First-principles data

| Compound | Symmetry | Case | Theory | Result | experiment |
|---|---|---|---|---|---|
| Ca2AuGaO4 | P4/mmm | - | r2SCAN+rVV10 | electronic density of states near the Fermi level (within about 0.2 eV) 0.143 states/eV per atom | - |
| TiPtAl2 | #225 | on the lattice of TiNiAl2 | DFT-PBEsol | electronic density of states near the Fermi level (within about 0.2 eV) 0.581 states/eV per atom; mean carrier speed at the Fermi energy 3.063 10⁵ m/s; spin polarization ratio near the Fermi energy 79.51 %; maximum atom-resolved spin moment 1.968 μB | - |
| Sn2CSi | #115 | - | LAK | electronic density of states near the Fermi level (within about 0.2 eV) 0.039 states/eV per atom | - |
| Sn2Zn2S3Se | #156 | on the lattice of Hg2Zn2S3Se | DFT-PBEsol | electronic density of states near the Fermi level (within about 0.2 eV) 0.103 states/eV per atom | - |
| SiSbI | P3m1 | - | DFT (LDA) | electronic density of states near the Fermi level (within about 0.2 eV) 0.459 states/eV per atom; mean carrier speed at the Fermi energy 5.582 10⁵ m/s | - |
| NaAg2BN2 | #139 | - | DFT-PBEsol | electronic density of states near the Fermi level (within about 0.2 eV) 0.181 states/eV per atom | - |
| Ga2NP | #156 | +2.4% uniaxial strain along [0001], other dimensions held | r2SCAN+SOC | electronic density of states near the Fermi level (within about 0.2 eV) 0.072 states/eV per atom | - |
| Hg2Cd2O3S | #123 | - | DFT-PBE | electronic density of states near the Fermi level (within about 0.2 eV) 0.144 states/eV per atom; elastic stiffness constant C11 152.5 GPa; elastic stiffness constant C12 86.25 GPa; elastic stiffness constant C13 82.85 GPa; elastic stiffness constant C33 177.4 GPa; elastic stiffness constant C44 -1.79 GPa | - |
| Au3Cd | Pm-3m | at 12 GPa | DFT-PBE | electronic density of states near the Fermi level (within about 0.2 eV) 0.302 states/eV per atom | - |
| SnOS | #129 | - | r2SCAN+rVV10 | electronic density of states near the Fermi level (within about 0.2 eV) 0.398 states/eV per atom | - |
| NiCu2Al | #10 | +0.5% biaxial strain in the (001) plane | DFT (LDA) | electronic density of states near the Fermi level (within about 0.2 eV) 0.450 states/eV per atom; mean carrier speed at the Fermi energy 5.349 10⁵ m/s | - |
| La2Sn | #194 | - | DFT-PBE | electronic density of states near the Fermi level (within about 0.2 eV) 1.753 states/eV per atom; Voigt–Reuss–Hill shear modulus 17.32 GPa; aggregate Young's modulus Y (VRH) 46.22 GPa; elastic stiffness constant C11 67.23 GPa; elastic stiffness constant C12 45.46 GPa; elastic stiffness constant C13 27.90 GPa | - |
| B1 LaSb | - | - | TPSS | electronic density of states near the Fermi level (within about 0.2 eV) 0.139 states/eV per atom | - |
| NbReS2Se2 | #156 | - | DFT (LDA) | electronic density of states near the Fermi level (within about 0.2 eV) 0.745 states/eV per atom; maximum atom-resolved spin moment 0.000 μB | - |
| In3La3TlGa2 | P-6 | - | DFT-PBE | electronic density of states near the Fermi level (within about 0.2 eV) 0.612 states/eV per atom | - |
| Sr2RuSnO6 | I4/m | +0.8% uniaxial strain along [001] | DFT-PBEsol | electronic density of states near the Fermi level (within about 0.2 eV) 0.504 states/eV per atom; spin polarization ratio near the Fermi energy -99.60 %; maximum atom-resolved spin moment 1.377 μB; energy difference ΔE with respect to the unstrained lattice 0.567 meV/atom; uniaxial stress (tension positive) 1.813 GPa | - |
| Zr5Al2C3 | R-3m | -0.8% biaxial strain in the (11-20) plane | r2SCAN+D3(BJ) | electronic density of states near the Fermi level (within about 0.2 eV) 0.264 states/eV per atom | - |
| ZrWTi2C4 | R-3m | -1.5% biaxial strain in the (0001) plane | DFT-PBEsol | electronic density of states near the Fermi level (within about 0.2 eV) 0.264 states/eV per atom; energy difference ΔE with respect to the unstrained lattice 8.859 meV/atom; average in-plane stress (tensile positive) -8.956 GPa | - |
| MoReS4 | #187 | on the lattice of MoReSe4 | DFT (LDA) | electronic density of states near the Fermi level (within about 0.2 eV) 0.484 states/eV per atom | - |
| NbSSe | - | sheet, +1.5% uniaxial strain in its plane, at right angles to a shortest lattice vector, other dimensions held | RPBE+SOC | electronic density of states near the Fermi level (within about 0.2 eV) 0.946 states/eV per atom | - |
| TiRh2Al | #123 | - | DFT-PBE | electronic density of states near the Fermi level (within about 0.2 eV) 0.844 states/eV per atom; mean carrier speed at the Fermi energy 2.897 10⁵ m/s | - |
| Fe2Ni | #164 | - | DFT (LDA) | electronic density of states near the Fermi level (within about 0.2 eV) 1.649 states/eV per atom; mean carrier speed at the Fermi energy 2.694 10⁵ m/s; maximum atom-resolved spin moment 0.000 μB | - |
| TiTaSi2 | #25 | - | DFT-PBE | electronic density of states near the Fermi level (within about 0.2 eV) 0.568 states/eV per atom | - |
| HfAu | #221 | - | AM05 | electronic density of states near the Fermi level (within about 0.2 eV) 1.190 states/eV per atom; mean carrier speed at the Fermi energy 4.039 10⁵ m/s; Voigt–Reuss–Hill shear modulus 15.36 GPa; elastic stiffness constant C11 167.8 GPa; elastic stiffness constant C12 165.6 GPa; Poisson's ratio (Hill) 0.455 | - |
| B2 YMg | Pm-3m | - | DFT-PBEsol | electronic density of states near the Fermi level (within about 0.2 eV) 1.239 states/eV per atom; mean carrier speed at the Fermi energy 2.919 10⁵ m/s; melting temperature Tm 1096 K | melting point = 935 °C (CsCl type, incongruent, peritectic) |
| V2Ag4GaSi | #166 | on the lattice of Mn2Ag4GaSi | DFT-PBEsol | electronic density of states near the Fermi level (within about 0.2 eV) 0.953 states/eV per atom; spin polarization ratio near the Fermi energy 65.89 %; maximum atom-resolved spin moment 2.186 μB | - |
| NiMo | #123 | - | DFT-PBE | electronic density of states near the Fermi level (within about 0.2 eV) 1.086 states/eV per atom; mean carrier speed at the Fermi energy 3.945 10⁵ m/s; Voigt–Reuss–Hill shear modulus 90.33 GPa; aggregate Young's modulus Y (VRH) 240.3 GPa; elastic stiffness constant C11 424.9 GPa; elastic stiffness constant C12 102.8 GPa | - |
| CaLaRu2O6 | Fm-3m | - | revPBE | electronic density of states near the Fermi level (within about 0.2 eV) 0.495 states/eV per atom; spin polarization ratio near the Fermi energy -48.64 %; maximum atom-resolved spin moment 1.197 μB | - |
| WMo2 | #164 | -1% biaxial strain in the (0001) plane | LDA+SOC | electronic density of states near the Fermi level (within about 0.2 eV) 0.571 states/eV per atom; mean carrier speed at the Fermi energy 7.374 10⁵ m/s | - |
| SnGe3 | P3m1 | - | PBEsol+SOC | electronic density of states near the Fermi level (within about 0.2 eV) 0.092 states/eV per atom | - |
| CaLa2Sc | #164 | - | DFT-PBE | electronic density of states near the Fermi level (within about 0.2 eV) 1.456 states/eV per atom; mean carrier speed at the Fermi energy 1.876 10⁵ m/s | - |
| Fe6Co | #12 | -1% uniaxial strain along [001] | DFT-PBE | electronic density of states near the Fermi level (within about 0.2 eV) 0.751 states/eV per atom; spin polarization ratio near the Fermi energy 23.15 %; maximum atom-resolved spin moment 2.458 μB; energy difference ΔE with respect to the unstrained lattice 0.937 meV/atom; uniaxial stress (tension positive) -2.670 GPa | - |